DFT results

When ordered Mg0.2Zn0.8O [R3m] (+3% biaxial strain in (0001), no Poisson relaxation) is calculated with DFT-PBE, the mean distance to the nearest neighbour is 2.029 Å, the shortest distance from Mg to its first shell of neighbours is 2.022 Å and the longest distance from Mg to its first shell of neighbours is 2.035 Å. We ran DFT-PBE on Sr2AlTaO6 [P4/mmm] (+3.6% shear strain between [001] and [100]) and found that its mean distance to the nearest neighbour is 2.098 Å, its shortest distance from Sr to its first shell of neighbours is 2.584 Å and its longest distance from Sr to its first shell of neighbours is 3.062 Å. We ran DFT-PBE on LuFeTe3 [Pm-3m] (at the lattice parameters of LaFeTe3) and found that its mean distance to the nearest neighbour is 2.821 Å and its mean distance from the Lu site to its 12 nearest neighbours is 3.684 Å. We ran DFT-PBEsol on CuZr [Pm-3m] (+1.6% [110] uniaxial strain, lateral dimensions fixed) and found that its mean distance to the nearest neighbour is 2.792 Å, its shortest distance from Zr to its first shell of neighbours is 2.792 Å and its longest distance from Zr to its first shell of neighbours is 2.822 Å. When HfSi3C4 [P-4m2] (on the lattice of TiSi3C4) is calculated with DFT-PBEsol, the mean distance to the nearest neighbour is 1.897 Å and the mean distance from the Hf site to its 4 nearest neighbours is 2.085 Å. When RuIrO4 [P21/c] (-4.5% biaxial strain in the (001) plane, other dimensions held) is calculated with DFT-r2SCAN, the mean distance to the nearest neighbour is 1.925 Å, the shortest distance from O to its first shell of neighbours is 1.919 Å and the longest distance from O to its first shell of neighbours is 1.956 Å. We ran DFT-PBE on Na2ReMoO6 [R-3] (+2.4% shear, axes [1-100] and [0001]) and found that its mean distance to the nearest neighbour is 2.076 Å, its shortest distance from Re to its first shell of neighbours is 1.926 Å and its longest distance from Re to its first shell of neighbours is 1.951 Å. When Ru3HgC [Pm-3m] (at the lattice parameters of Fe3HgC) is calculated with DFT-PBE, the mean distance to the nearest neighbour is 2.127 Å and the mean distance from the Ru site to its 2 nearest neighbours is 1.964 Å.